When LaB2O4Cl in P-1 is calculated with DFT-r2SCAN, the low-frequency dielectric constant is 10.1.
When HgClO4H in #57 is calculated with r2SCAN+rVV10 and r2SCAN, the wavenumber ν̃ of the most intense IR line is 3289 cm^-1, the intensity of the strongest IR band is 2224 km/mol, the sum of IR intensities is 5113 km/mol and the frequency of the highest polar LO mode is 3367 cm^-1.
We ran r2SCAN+U+rVV10 and HSE06 on MnCs3Cl5 in #140 and found that its electronic part of the relative permittivity (εel) is 2.58, its ε_ionic is 3.38, its n is 1.61, its linear birefringence is 0.002, its sub-bandgap reflectance is 0.054 and its electronic contribution to the polarizability is 25.1 Å³ per formula unit.
When Pb3Zn3V2TeO14 in P321 is calculated with DFT-r2SCAN, the percent a-axis strain at 1% volumetric strain is 0.42 and the axial strain εc (%) at a volume strain of 1% is 0.15.